Within PET-MAD-S 1.6 (machine-learned potential), rock-salt PbSe (+0.8% uniaxial strain along [110]) (remark: without LO-TO splitting) is found to have a highest Γ-point phonon frequency of 46 1/cm. Measurements on unstrained PbSe (rock-salt, Fm-3m) find a zone-centre TO phonon of 5.5 meV.